Simulation summary

When In2Zr3Ca3C2 [#115] is calculated with r2SCAN, the average DOS within approximately ±0.2 eV of the Fermi level is 0.283 states/eV per atom. When Hf4Pt3NiGe4 [R3m] (on the lattice of Ti4Pt3NiGe4) is calculated with PBEsol, the electron effective mass is 1.12 m₀. We ran WC on WTiSi2 [#25] and found that its calculated energy band gap is 0.00 eV. We ran PBE on Ga2In2PSbAs2 [#5] (under 4 GPa pressure) and found that its calculated minimum direct band gap is 0.201 eV. When cristobalite-like BPO4 ([110] axis strained by -1.5%, remaining dimensions unchanged) is calculated with PBE, the calculated minimum direct band gap is 7.462 eV. When ilmenite-type SnMgO3 [#148] (under 3 GPa pressure) is calculated with PBEsol, the a-axis length is 5.247 Å, the unit-cell parameter c is 13.98 Å, the density is 5.710 g cm⁻³, the ⟨d_NN⟩ is 2.030 Å and the ⟨d_NN⟩ (Mg site, 6-fold coordination) is 2.110 Å. Measurements on SnMgO3 (rhombohedral, R-3) at ambient pressure find a = 5.234 Å. We ran LDA+U on VO2 [#87] and found that its magnetic moment per atom is 0.33 μB per atom. When HfFeCrGe2 [#57] is calculated with PBE, the magnetic moment per atom is 0.08 μB per atom. We ran PBE+D3(BJ) on ordered ZnTe0.75S0.25 [#215] (-2.4% (001) biaxial strain, out-of-plane dimension fixed) and found that its hole effective mass m_h* harmonically averaged over directions is 0.219 m₀, its strain energy per atom is 11.34 meV atom⁻¹ and its average of the two in-plane principal stresses (tension taken as positive) is -3.260 GPa. When ordered Zr0.5Ti0.5Ge [#51] (+4.5% shear deformation between [010] and [001]) is calculated with LDA, the average DOS within approximately ±0.2 eV of the Fermi level is 0.491 states/eV per atom. When ordered W0.5Mo0.5S2 [#187] (-1% biaxial strain parallel to (0001)) is calculated with PBE+D3(BJ) (remark: without LO-TO splitting), the highest Γ-point phonon frequency is 471 cm-1. When Sn5ZnO6 [#99] is calculated with vdW-DF-C09, the E_form is -1.47 eV per atom. We ran r2SCAN on Sn6SSe3Te2 [#12] (-1.2% biaxial strain parallel to (001)) and found that its strain energy per atom is 2.343 meV atom⁻¹ and its average of the two in-plane principal stresses (tension taken as positive) is -1.081 GPa. We ran PBEsol on MoN [#194] (+2% biaxial strain parallel to (0001)) and found that its DOS(E_F) is 0.412 states/eV per atom, its strain energy per atom is 17.27 meV atom⁻¹ and its average of the two in-plane principal stresses (tension taken as positive) is 13.72 GPa. We ran PBEsol on Zn4PtFeMn2 [#47] and found that its longest Pt–neighbour distance in the first coordination sphere is 2.704 Å. We ran PBEsol on Au (remark: doubtful) and found that its elastic tensor component C11 is 195.1 GPa, its Poisson's ratio (Hill) is 0.434 and its longitudinal acoustic velocity (polycrystalline average) is 3.299 km s⁻¹. When Au (Fm-3m) is measured, the C11 is 186 GPa (fcc), the Poisson's ratio is 0.44 (annealed) and the longitudinal speed of sound is 3.24 km/s (approximate).